| formula | space group | case | method | ε⊥ (normal to the (001) plane) [%] |
|---|---|---|---|---|
| Ga₂InAs₃ | I4̄m2, #119 | -1.6% (001) biaxial strain | PBEsol | 1.497 |
| Rh3PtNi2Al6 | P4mm | -2.25% biaxial strain in the (001) plane | r²SCAN | 3.674 |
| GaAl₂BAs₄ | P4̄2m, #111 | +2.4% (001) biaxial strain | PBEsol | -2.121 |
| VHfO₄ | I4̄m2, #119 | -2% (001) biaxial strain | PBE | 2.939 |
| AgTi₂ | I4/mmm, #139 | +1% (001) biaxial strain | PBEsol | -1.504 |
| NiCoHfSi₂ | I4̄m2, #119 | +2.4% (001) biaxial strain | PBEsol | -2.429 |
| Al₂NiRh | P4/mmm, #123 | -2.4% (001) biaxial strain | PBEsol | 3.613 |
| Sn₃Zn₂HgP₆ | P4̄m2, #115 | +3% (001) biaxial strain | PBE | -3.114 |
| FeNaAs | P4/nmm, #129 | -2.4% (001) biaxial strain | PBEsol | 2.604 |
| Pb₂Pd | I4/mcm, #140 | -1% (001) biaxial strain | r²SCAN | 1.112 |
| Nb₂SnBaO₆ | P4/mmm, #123 | -3% (001) biaxial strain | PBEsol | 1.982 |
| LuSi2NbO8 | I-4m2 | -1.5% biaxial strain in the (001) plane | PBEsol | 0.936 |
| ordered Hf₀.₇₅Zr₀.₂₅O₂ | P4̄m2, #115 | -2.4% (001) biaxial strain | PBE | 1.188 |
| BiBa₄Sb | I4mm, #107 | -1% (001) biaxial strain | r²SCAN | 0.469 |
| ThCr2Si2-type Pd₂LaAs₂ | - | +2% (001) biaxial strain | LDA | -2.372 |
| PbSiGe₂ | P4̄m2, #115 | +0.5% (001) biaxial strain | r²SCAN | -0.430 |
| ordered Ge₀.₅Si₀.₅O₂ | I4̄, #82 | +2.25% (001) biaxial strain | PBE | -1.493 |
| In₈IrLa₂ | P4/mmm, #123 | +2.4% (001) biaxial strain | r²SCAN | -1.718 |
| TiCu₄S₄ | I4̄2m, #121 | -4.5% (001) biaxial strain | PBEsol | 5.065 |
| FeSr₂O₃F | P4/nmm, #129 | +1% (001) biaxial strain | PBE | -0.735 |
| tetragonal CaTiO3 | I4/mcm | +2% biaxial strain in the (001) plane | PBE | -1.189 |
| Ni₅Pt₂Fe | P4/mmm, #123 | -1.5% (001) biaxial strain | PBEsol | 1.742 |
| ordered Hf₀.₅Zr₀.₅O₂ | P4̄m2, #115 | +2.4% (001) biaxial strain | LDA | -0.948 |
| HfTiN2 | P4/mmm | +2% biaxial strain in the (001) plane | PBEsol | -0.847 |
| ordered GaP₀.₄As₀.₆ | I4̄m2, #119 | -2.4% (001) biaxial strain | LDA | 2.177 |
| NiCoFe₂ | P4/mmm, #123 | -2.25% (001) biaxial strain | PBE | 4.300 |
| MgTi11Si8 | P4/m | +1.6% biaxial strain in the (001) plane | PBE | -1.657 |
| TiSnBa₂O₆ | P4/mmm, #123 | -0.8% (001) biaxial strain | PBE | 0.578 |
| Cs4LiFeBr8 | P4/mmm | +3% biaxial strain in the (001) plane | PBEsol | -2.458 |
| ordered Hf₀.₅Zr₀.₅N | P4/mmm, #123 | +1.6% (001) biaxial strain | PBEsol | -0.672 |
| ordered Ta₀.₅Nb₁.₅CN | I4/mmm, #139 | -1.5% (001) biaxial strain | r²SCAN | 0.609 |
| AlBN2 | P-4m2 | -1.2% biaxial strain in the (001) plane | LDA | 0.790 |